DFT results

Within DFT-PBEsol, Fe₂SnSi (P4/mmm) (on the lattice of Fe2GaSi) is found to have a computed band gap of 0.0 eV.

α-MnMoO4-type chromium vanadate (C2/m) (at 4.5 GPa) was studied in PBE0, where its computed band gap equals 3.9 eV. Measurements on CrVO4 (phase II) at ambient pressure find a band gap of 2.6 eV.

Li₂Nb₂SeS₅ (Cm) was studied in DFT-PBEsol, where its computed band gap equals 0.0 eV.

Within LAK, FeTeSe (P2/m) (remark: doubtful: the gap is so narrow that the bands may be crossed or inverted) is found to have a computed band gap of 0.1 eV.

B₄SbAsP₂ (Pm) (+3% shear strain between [010] and [001]) was studied in hybrid DFT (HSE06), where its computed band gap equals 0.9 eV.

Al₆PAs₂Sb₃ (P1) (on the lattice of Ga6PAs2Sb3) was studied in B3LYP, where its computed band gap equals 1.9 eV.

Sc₂GaAlN₄ (I4̄) (-1.5% uniaxial strain along [110]) was studied in DSH, where its computed band gap equals 4.6 eV.

Within revTPSS, Pb₄S₃Se (Pmm2) is found to have a computed band gap of 1.0 eV.

Within HISS, V₃C (Pnma) is found to have a computed band gap of 0.0 eV.

Within hybrid DFT (HSE06), MnSn (C2/m) is found to have a computed band gap of 0.0 eV.

Within hybrid DFT (HSE06), Ca₄Zn₂Al (R3̄m) is found to have a computed band gap of 0.0 eV.

Within DFT (LDA), Sc₄PdCu₂Ga (R3̄m) is found to have a computed band gap of 0.0 eV.

Cr2Mn3Al (P4/mmm) was studied in SCAN, where its computed band gap equals 0.0 eV.

keatite (silica) (-4.5% uniaxial strain along [110]) was studied in DFT (r2SCAN), where its computed band gap equals 6.3 eV. As measured, unstrained SiO2 (amorphous, fused silica) has a band gap of 8.9 eV.

BaPdGa₆ (P4/mmm) (-1% biaxial strain in the (001) plane) was studied in MS2, where its computed band gap equals 0.0 eV.

hafnium disulfide (Fd3̄m) was studied in DFT (r2SCAN), where its computed band gap equals 0.9 eV. In experiments on HfS2 (P-3m1), the band gap is 1.9 eV.

SrCuNi₂F₈ (Cmmm) was studied in hybrid DFT (HSE06), where its computed band gap equals 4.3 eV.

Within revTPSS, BiAlO3 (Pcca) is found to have a computed band gap of 2.4 eV.

ZnIn2Se4 (R3m) was studied in HSE06+D3(BJ), where its computed band gap equals 0.7 eV. When ZnIn2Se4 (phase not stated) is measured, the band gap is 1.82 eV (single crystal, photoelectric measurements).

Within BLYP, TiNbMoCu (Pmmm) (+1.5% biaxial strain in the (001) plane) is found to have a computed band gap of 0.0 eV.

SrPb₂As₂ (P3̄m1) was studied in hybrid DFT (HSE06), where its computed band gap equals 0.5 eV.

Within HSE03, CaAg₂S₂ (P3̄m1) is found to have a computed band gap of 1.7 eV.

Within rMS-RPBEl, V2IrNi2Si4 (P3m1) (+2% uniaxial strain along [0001], other dimensions held) is found to have a computed band gap of 0.0 eV.

Cu3Au-type PtCu₃ (+1% biaxial strain in the (110) plane) was studied in hybrid DFT (HSE06), where its computed band gap equals 0.0 eV. Measurements on unstrained PtCu3 (ordered L1_2, Pm-3m) find a band gap of 0 eV (metallic, no gap).